Calculated properties

PBE gives Al4PAs3 (space group Cm) a mean bond length between the Al site and its 4 nearest neighbours of 2.457 Å.
PBE gives AlInN<sub>2</sub> (aluminum indium nitride) (space group No. 8) a mean bond length between the Al site and its 4 nearest neighbours of 1.946 Å.
PBE+D3(BJ) predicts that Al2TeSe (space group Cm) has a mean bond length between the Al site and its 4 nearest neighbours of 2.564 Å.
r²SCAN+D3(BJ) gives Al<sub>6</sub>Te<sub>2</sub>Se<sub>3</sub>S (space group No. 8) a mean bond length between the Al site and its 4 nearest neighbours of 2.514 Å.
PBE gives Al4P2AsSb (space group Pm) a mean bond length between the Al site and its 4 nearest neighbours of 2.489 Å.
PBE+D3(BJ) gives Al4Te2SeS (space group Pm) a mean bond length between the Al site and its 4 nearest neighbours of 2.537 Å.
PBEsol predicts that Al<sub>2</sub>PAs (space group No. 6) has a mean bond length between the Al site and its 4 nearest neighbours of 2.413 Å.
PBE predicts that Al<sub>10</sub>P<sub>8</sub>SbAs (space group No. 6) has a mean bond length between the Al site and its 4 nearest neighbours of 2.426 Å.